First-principles data

amorphous Si3N4 with 4.3 NH2 and 4.3 NH per nm², MoO2Cl2 adsorbed on a full inhibitor layer of CF3COOH (bound by CF3COOH + NH2* → C2O2F3* + NH3; 3.4 per nm²), 1.16 nm² cell / r2SCAN+rVV10 (remark: one patch of a glass that a learned potential made; the slab has a lower form) / shortest distance from the molecule's O to the surface's H: 2.02 Å / shortest distance from the molecule's Mo to the surface's N: 2.36 Å / height of the precursor's Mo above the undisturbed layer's top heavy atom: -2.1 Å / net Bader charge of the adsorbed molecule: -0.12 e
amorphous SiO2 with 4.1 OH per nm², octylphosphonic acid adsorbed, 2.90 nm² cell / r2SCAN+rVV10 (remark: one patch of a glass that a learned potential made; the slab has a lower form) / shortest distance from the molecule's O to the surface's H: 1.68 Å / shortest distance from the molecule's H to the surface's O: 1.87 Å / net Bader charge of the adsorbed molecule: 0.05 e